Simulation summary

Task: estimate the revTPSS result for HfGeZrTiO8 [P2] (remark: doubtful: it includes the strain energy of another functional's geometry).
Answer: formation energy -2.84 eV/atom